First-principles data

Task: estimate the HSE06 result for a (110) film of ZnMgSr2 (about 8 Å thick, with indium in place of the outermost magnesium) (remark: doubtful).
Answer: density of states within about 0.2 eV of the Fermi energy 0.739 states/eV per atom

Q: What does HSE06 give for the (100) surface of Zn2RuY in I4/mmm, #139 (8.0 Å thick film)?
A: The density of states within about 0.2 eV of the Fermi energy is 0.514 states/eV per atom.

Task: estimate the PBEsol result for a (001) film of Ag8Y3 (slab thickness ca. 11 Å, Miller indices {210} in the underlying cubic lattice, Cu substitution at the outermost Ag positions).
Answer: density of states within about 0.2 eV of the Fermi energy 0.559 states/eV per atom

Task: estimate the r2SCAN+rVV10 result for the (001) surface of Cu3Ni in Pmmn, #59 (4.3 Å thick film).
Answer: density of states within about 0.2 eV of the Fermi energy 0.542 states/eV per atom